At the r2SCAN level, yttrium manganese carbide (Y10Mn13C18) [I-43m] shows a vibrational Helmholtz energy A_vib at 50 K of 68 meV/atom, a vibrational Helmholtz energy A_vib at 100 K of 67 meV/atom, a vibrational Helmholtz energy A_vib at 200 K of 58 meV/atom, a vibrational Helmholtz energy A_vib at 298 K of 42 meV/atom, a vibrational Helmholtz energy A_vib at 600 K of -43 meV/atom and a vibrational Helmholtz energy A_vib at 1000 K of -210 meV/atom.
At the HSE06 level, the Ag 3d5/2 core level of SrAgP [P63/mmc] shows a core-electron binding energy (CEBE) measured from the VB top of 367.15 eV.
At the r2SCAN level, calcium gallium nitride (Ca3Ga2N4) [C2/c] shows a mean longitudinal optical phonon energy of 62 meV.
According to r2SCAN, dysprosium tantalum oxide (DyTaO4) [P2/c] (evaluated at temperature T = 300 K) has a frequency below which phonons contribute 50% of κ_L of 64 cm⁻¹ and a frequency below which phonons contribute 90% of κ_L of 276 cm⁻¹.
At the HSE06 + spin-orbit coupling level, positive charge carriers (holes) in Cu1 F1 Sr1 Te1 [P4/nmm] shows an absolute Seebeck coefficient S(T = 900 K) at doping level N = 1e+18 cm⁻³ of 636 μV K⁻¹, an absolute Seebeck coefficient S(T = 900 K) at doping level N = 1e+19 cm⁻³ of 438 μV K⁻¹, an absolute Seebeck coefficient S(T = 900 K) at doping level N = 1e+20 cm⁻³ of 249 μV K⁻¹ and an absolute Seebeck coefficient S(T = 900 K) at doping level N = 1e+21 cm⁻³ of 109 μV K⁻¹.
According to r2SCAN, Zn3Sb4O6F6 [I-43m] has a heat of formation of -1.98 eV atom⁻¹.
At the r2SCAN+rVV10 level, As1 P3 [Cm] (evaluated at temperature T = 300 K) shows a lattice thermal conductivity along the a axis within a single 100 nm grain of 4.8 W/mK, a κ_L along b in a single 100 nm grain of 26 W/mK and a lattice thermal conductivity along the c axis within a single 100 nm grain of 14 W/mK.
At the r2SCAN level, La2 O7 Sb1 Y1 [Imma] (evaluated at temperature T = 300 K) shows a cutoff frequency for 50% of the phonon heat transport in 100 nm grains of 75 cm⁻¹ and a cutoff frequency for 90% of the phonon heat transport in 100 nm grains of 346 cm⁻¹.